Calculated properties

According to r2SCAN+rVV10, an epitaxial W monolayer with the in-plane lattice constant of its Ru(0001) substrate (remark: the added element's arrangement is assumed) has an Ed − EF (outermost-layer W atoms) of 0.20 eV.